We ran r²SCAN+rVV10 on oxygen vacancy (V_O) close to the interface between amorphous SiO$_{2}$ and amorphous InGaZnO$_{4}$ (model 2) (6.4 Å into the amorphous InGaZnO4 from interface 2, total charge 0, reaction: the O vacancy + H2 → 2 H on its cations) (remark: one path at one site in one model; not checked against measurements) and found that its reverse barrier is 1.20 eV.